CsSnSb (space group P6_3mc); optPBE-vdW; computed smallest direct gap: 0.442 eV
Mg2Pb3S3Se2 (space group Imm2); DFT (LDA); computed smallest direct gap: 0.720 eV